Task: estimate the PBEsol0 result for BaSr$_4$N$_2$Se$_2$ in C2/m.
Answer: lowest optical-branch frequency at the BZ center (negative for an imaginary mode) 34.72 cm-1

Q: What does HSE give for Ba$_2$H$_2$BrI in P4mm?
A: The calculated minimum direct band gap is 4.000 eV.

Q: What does PET-OMat-S (machine-learned potential) give for Co$_2$NiAl in P4/mmm (ε_[110] = -2%, uniaxial)?
A: The lowest optical-branch frequency at the BZ center (negative for an imaginary mode) is 175.0 cm-1.

Task: estimate the GGA-PBEsol result for Ag$_2$Te$_2$S in C2/m.
Answer: atomic volume 26.1 A^3/atom

Q: What does DFT-LDA give for InCrO$_2$ in R$\bar{3}$m (+1.5% (11$\bar{2}$0) biaxial strain) (remark: doubtful)?
A: The spin polarisation of the electronic states near the Fermi level is 71.14 %.

Task: estimate the DD-RSH-CAM result for 2H-GaS (input structure in space group P63/mmc).
Answer: calculated energy gap 2.62 eV
As measured, GaS (P63/mmc) has a band gap of 2.5 eV.

Q: What does PBE0 give for ordered In$_{0.25}$Al$_{0.75}$Sb in P3m1 ((11$\bar{2}$0) plane strained biaxially by +3%, remaining dimensions unchanged)?
A: The calculated energy gap is 1.58 eV.

Task: estimate the r²SCAN result for Mg2AuAg in Fm-3m (started as I4/mmm).
Answer: ΔH$_f$ -0.43 eV per atom

Task: estimate the PET-OMat-S (machine-learned potential) result for CsK$_2$AgO$_2$ in I4/mmm.
Answer: lowest optical-branch frequency at the BZ center (negative for an imaginary mode) 45.29 cm-1

Q: What does SevenNet-0 (machine-learned potential) give for PdPtAgAl in I4/mmm (remark: without LO-TO splitting)?
A: The highest optical phonon frequency at Γ is 362 cm-1.

Task: estimate the GGA-PBEsol result for TiAu$_2$ in I4/mmm (ε_[100] = +2.4%, uniaxial).
Answer: lowest optical-branch frequency at the BZ center (negative for an imaginary mode) 117.5 cm-1

Task: estimate the GGA-PBEsol result for ScInWO6 in P-31c (remark: doubtful).
Answer: hole effective mass m$_h$* harmonically averaged over directions 1.998 m_0